Compound, Case, Theory, Computed band gap [eV]
MgO, "(001) slab, roughly 10 Å in thickness, outermost Mg sites occupied by Cu", DFT-HSE06, 0.00